Zr2Ti2PbGa [I4mm] / r2SCAN meta-GGA / calculated VBM–CBM gap 0.00 eV
AuNi2Y3 [P4/mmm, #123] / DFT (PBEsol) / lattice parameter a 3.400 Å / unit cell dimension c 10.30 Å / density 8.104 g/cm^3 / mean nearest-neighbor separation 2.930 Å